Pt2Pd2Hg [Immm, no. 71] by r2SCAN+D3(BJ) => volume 15.8 Å³/atom
Li2SnGeSe3S [Cm, no. 8], -1.6% equibiaxial strain in (100) by r2SCAN => volume 23.8 Å³/atom